DFT results

Crystal  Case  Functional  Remark  Result
aqueous conversion of [Cu(C3H3NS)(H2O)3]⁺ (distorted tetrahedral, singlet, ligand bound by 1 ring N) to [Cu(C3H3NS)(H2O)]⁺ (linear, singlet, ligand bound by 1 ring N)  balanced by liquid water; ligand, in any protonation state: thiazole  PBE0-D3(BJ)/SMD//B3LYP-D4 with no outer waters  not checked against measurements  standard Gibbs free energy change at 25 °C -14.0 kJ/mol
α-quartz SiO2  H-As pair (H(i)–As(Si)), charge -1, spin 1/2, about C1 symmetry, nucleus: Si with 4 O at 1.58 to 1.63 Å, 2.94 Å from the atom with the most spin  PBEsol on HSE06 geometries  this charge is never the stable one; the isotropic part lacks core polarization  A_iso(²⁹Si) -27.7 MHz; ²⁹Si anisotropic hyperfine parameter b (with A∥ = a + 2b) -2.01 MHz
CHCHCHC adsorbed on Si-terminated NbSi2(10-12)  -  r²SCAN+rVV10//rev-vdW-DF2  the same calculation in rev-vdW-DF2 missed its lab check  ΔE_form (ref. CH4(g) and H2(g)) 4.21 eV
one Pd atom on free-standing monolayer 1H-MoTe2 with O in place of one Te of the upper face  -  RPBE on r²SCAN+rVV10 geometries  not checked against measurements  top-to-bottom penetration barrier (Eb) from the as-landed adsorbed state 1.49 eV; crossing barrier from the lower face to the upper face, with the landed adatom as initial state 1.74 eV